DFT results

Compound & Symmetry & Case & Theory & Density of states within about 0.2 eV of the Fermi level [states/eV per atom] \\
\hline
zirconium iridium palladium silicide (Zr2IrPd3Si4) & P-4m2, no. 115 & in the unit cell of Zr2IrNi3Si4 & DFT (PBEsol) & 0.348 \\
intermetallic CrRh3 & Pmmn, no. 59 & - & TM & 1.070 \\